Calculated properties

Task: estimate the HISS result for an O vacancy with added H and F near the interface of amorphous Al2O3 on bixbyite In2O3(001) (0.1 angstroms inside the Al₂O₃ (amorphous) from interface 1) (remark: one site in one model; a nearby site is lower; a lower state of another sort isn't counted; a lower structure may be missing; not checked against measurements).
Answer: binding energy (positive if bound) relative to a free H atom and a free F atom (charge +2 before and after) 8.52 eV, binding energy (positive if bound) relative to a free H atom and a free F atom (Fermi level at the VBM of bixbyite In2O3) 8.52 eV and binding energy (positive if bound) relative to a free H atom and a free F atom (Fermi level at mid-gap of bixbyite In2O3) 8.52 eV

Task: estimate the DFT-PBEsol result for Mo3Ni2N (P4132) (r2SCAN structure).
Answer: mean Fermi velocity 1.84 ×10⁵ m/s